First-principles data

DFT (PBE) run on GaMg14Sb (P-6m2, no. 187) (remark: doubtful: the k-mesh, or the interpolation on it, may be too coarse) finished: nearest-neighbor distance averaged over all atoms = 3.107 Å, a = 6.395 Å, lattice parameter c = 10.15 Å
DFT-LDA run on Ni3CoSi8 (C2/m, no. 12), uniaxially strained by +2% along [010], zero transverse strain finished: nearest-neighbor distance averaged over all atoms = 2.300 Å, shortest Si nearest-neighbour distance = 2.284 Å, maximum first-shell bond length around silicon = 2.696 Å
DFT (PBEsol) run on Si3Ge2Sn (P3m1), +3.6% biaxial strain in the (0001) plane, other dimensions held finished: nearest-neighbor distance averaged over all atoms = 2.470 Å, shortest Si nearest-neighbour distance = 2.428 Å, maximum first-shell bond length around silicon = 2.631 Å
DFT (PBEsol) run on Al2GaInSb4 (P3m1, no. 156), biaxially strained by -3% in the (0001) plane, cell otherwise fixed finished: nearest-neighbor distance averaged over all atoms = 2.632 Å, shortest Sb nearest-neighbour distance = 2.610 Å, maximum first-shell bond length around antimony = 2.772 Å
r2SCAN meta-GGA run on ordered InSb0.25P0.75 (P-43m, no. 215), biaxially strained by +4.5% in the (001) plane, cell otherwise fixed finished: nearest-neighbor distance averaged over all atoms = 2.687 Å, shortest In nearest-neighbour distance = 2.665 Å, maximum first-shell bond length around indium = 2.828 Å
r2SCAN meta-GGA run on rutile FeF2 (P42/mnm), +1% biaxial strain in the (001) plane (remark: doubtful) finished: nearest-neighbor distance averaged over all atoms = 1.986 Å
DFT (PBEsol) run on Cd2PbTe3 (P3m1, no. 156), keeping the HgCd2Te3 lattice finished: nearest-neighbor distance averaged over all atoms = 2.779 Å, mean bond length between the Pb site and its 4 nearest neighbours = 3.004 Å
r2SCAN meta-GGA run on MoC (Cmcm, no. 63), keeping the MoB lattice finished: nearest-neighbor distance averaged over all atoms = 2.023 Å, mean bond length between the C site and its 2 nearest neighbours = 2.114 Å
rev-vdW-DF2 run on VMoTe4 (P-6m2, no. 187), biaxially strained by +1.5% in the (0001) plane, cell otherwise fixed finished: nearest-neighbor distance averaged over all atoms = 2.730 Å, shortest Te nearest-neighbour distance = 2.712 Å, maximum first-shell bond length around tellurium = 2.747 Å
DFT (PBE) run on Ti2NiCoO6 (R3, no. 146), applied [1-100]–[11-20] shear of +6.75% finished: nearest-neighbor distance averaged over all atoms = 1.910 Å, shortest Ni nearest-neighbour distance = 2.026 Å, maximum first-shell bond length around nickel = 2.131 Å
DFT (PBEsol) run on Pb2Ni3Pt3 (P-4m2, no. 115), keeping the Pt3Ni3Sb2 lattice finished: nearest-neighbor distance averaged over all atoms = 2.708 Å, mean bond length between the Pb site and its 12 nearest neighbours = 2.741 Å
DFT (PBE) run on pyrochlore Sn2Gd2O7, biaxially strained by -4.5% in the (001) plane, cell otherwise fixed finished: nearest-neighbor distance averaged over all atoms = 2.082 Å, shortest Sn nearest-neighbour distance = 2.023 Å, maximum first-shell bond length around tin = 2.036 Å
DFT (PBEsol) run on SnSe (Fm-3m, no. 225), keeping the GeSe lattice finished: nearest-neighbor distance averaged over all atoms = 2.780 Å, mean bond length between the Sn site and its 6 nearest neighbours = 2.780 Å
DFT (PBEsol) run on cubic AlN (F-43m, no. 216), uniaxially strained by +2.4% along [111], zero transverse strain finished: nearest-neighbor distance averaged over all atoms = 1.906 Å, shortest N nearest-neighbour distance = 1.906 Å, maximum first-shell bond length around nitrogen = 1.926 Å
DFT (PBEsol) run on ordered Zr0.5Ti0.5H (Pmmm, no. 47), uniaxially strained by +3% along [010], zero transverse strain finished: nearest-neighbor distance averaged over all atoms = 1.921 Å, shortest Zr nearest-neighbour distance = 2.032 Å, maximum first-shell bond length around zirconium = 2.032 Å
DFT (PBEsol) run on baddeleyite-type TiO2, biaxially strained by -1.5% in the (010) plane, cell otherwise fixed finished: nearest-neighbor distance averaged over all atoms = 1.918 Å, shortest Ti nearest-neighbour distance = 1.880 Å, maximum first-shell bond length around titanium = 2.120 Å